| formula | case | functional | remark | result |
|---|---|---|---|---|
| monoclinic ZrO₂ | Ca_{Zr}-C_{O}, charge +4, at a 3-fold site of O, C1 symmetry, local vibrational mode: the 2nd highest of 4 | r2SCAN | its lab check passed, but had no case like this | harmonic vibrational frequency 1453 cm^-1; harmonic wavenumber ν̃ with the defect's carbon-12 atom replaced by carbon-13 1413 cm^-1 |
| MoOCl₄(g) + 2 Al(CH₃)₃(g) -> Mo(s) + 2 Al(CH₃)Cl₂(g) + CO(g) + 3 CH₄(g) | - | rev-vdW-DF2 | this method missed its lab check, putting depositions too far uphill | reaction energy from total electronic energies -3.54 eV; Δ_rG at 200 °C, p_i = 1 bar for every gas -5.22 eV; Δ_rG at 300 °C, p_i = 1 bar for every gas -5.56 eV; Δ_rG at 400 °C, p_i = 1 bar for every gas -5.89 eV |
| zinc-blende ZnTe | Asᵢ | r2SCAN+rVV10 with HSE06 band edges + a polaron self-interaction correction | a lower state may be missing; spin-orbit coupling matters here, and is left out; may be too deep; a charge may not be stable | (+/0) CTL above the VBM 0.98 eV; (+/0) CTL below the CBM 1.34 eV; (0/-) CTL above the VBM 1.17 eV; (0/-) CTL below the CBM 1.16 eV |
| Ga-on-As substitution close to the Al₂O₃/In₀.₅Ga₀.₅As(110) heterointerface | 0.7 Å into the In0.5Ga0.5As from interface 1, the upper (110) face of In0.5Ga0.5As against Al2O3, at a site bonded to 1 Al + 2 Ga + 1 In | HSE06 | one site in one model | total spin magnetic moment (q = 0) 0.00 μB; closest-neighbor bond length of the Ga atom, to O, charge state 0 2.013 Å; atomic charge of Ga in the intrinsic atomic orbital basis, charge state 0 -0.04 e |
| extra O atom at an interstitial site near the amorphous HfO₂/amorphous InGa₃Zn₂O₈ interface | 0.1 Å into the amorphous HfO2 from interface 2, bonded to 1 Hf + 2 O at charge +2, bonded to 2 Hf + 1 In at charge -2 | HSE06 | one site in one model; not converged with the cell's size; this method missed its lab check | ε(0/-2) − E_VBM, a-InGa₃Zn₂O₈ 1.86 eV; (0/-2) charge transition level below the CBM of amorphous InGa₃Zn₂O₈ 1.00 eV; ε(0/-2) − E_VBM, a-HfO₂ 1.79 eV; (0/-2) charge transition level below the CBM of amorphous HfO₂ 3.76 eV |
| 2H-MoS2 (P63/mmc) with Fe on 4.17% of the Mo sites (7.7×10²⁰ cm⁻³) | bulk layered crystal, periodic array of neutral dopants, at the undoped r2SCAN+rVV10 lattice, site symmetry mm2, no spin-orbit coupling | TASK on r2SCAN+rVV10 geometries | not checked against measurements; another form is close in energy, and other methods may prefer it; other states lie between the host-like edges; the band edge that is followed isn't the host's outermost in this method | calculated Δ(E_C − E_V) on doping for the host-like band edges -0.012 eV |
| dissociation of adsorbed Al(CH₃)Cl into adsorbed Al(CH₃) and Cl on Rh(100) | - | harmonic transition-state theory on optB88-vdW//rev-vdW-DF2 | the same calculation in rev-vdW-DF2 missed its lab check on barriers; the path may rise further; only an estimate, as no saddle converged | log10 k_f(200 °C) in s⁻¹ 8.1; log10 k_f(300 °C) in s⁻¹ 8.8; log10 k_f(400 °C) in s⁻¹ 9.3; log₁₀(k_−1/s⁻¹), reverse step, per site with θ = 1 for each reacting adsorbate, T = 300 °C 4.1 |
| In-Ga-O in the amorphous phase (In:Ga at. ratio 3:1) | Ga atom (bonded to 4 O; to 5 O without the defect; 2.39 Å from the defect) at an O vacancy holding two H (charge +2; as one H on metal and a hydroxyl; the missing O was bonded to 2 In and 2 Ga; nearest metals Ga at 1.8 Å, In at 2.4 Å, Ga at 2.4 Å, In at 2.4 Å and Ga at 3.4 Å) | HSE06 on r2SCAN geometries | such values missed their lab check; a learned potential made the glass | ⁷¹Ga quadrupolar coupling constant C_Q -19.4 MHz |